First-principles data

the reaction HCOOH* → HCO* + OH* on Ru(10-15) precovered with 2.4 Me-amd per nm² (1.69 nm² cell, Me-amd: N,N'-dimethylacetamidinate) was studied in rev-vdW-DF2 (remark: this method missed its lab check on clean surfaces' barriers; the clean surface's cell may differ in width), where its transition-state destabilization relative to the clean surface, both energies referenced to the gas (positive = less stable) equals 0.30 eV. CCO* dissociation to C2* + O* on O/Mo(321) with an initial coverage of 18.9 O atoms/nm² (lateral cell area: 1.11 nm²) was studied in rev-vdW-DF2 (remark: this method missed its lab check on clean surfaces' barriers; the layer has a lower arrangement that the search missed; the barrier may be too high, as the path starts above the reactants' lowest state; the surface itself rearranges; counts from the reactant's rearranged layer; the top may be too high, as its layer is in a higher form than the reactant's; may include a further rebuilding of the surface), where its transition-state destabilization relative to the clean surface, both energies referenced to the gas (positive = less stable) equals 6.52 eV.